Calculated properties

Crystal & Symmetry & System & Functional & Average Ti 2p3/2 binding energy (core-hole method) [eV] & Maximum Ti 2p3/2 BE difference between sites [eV] \\
\hline
Hf₃Ti₂SiO₁₂ & No. 88 & element: Ti & r2SCAN, with a core hole & 455.08 & 0.00 \\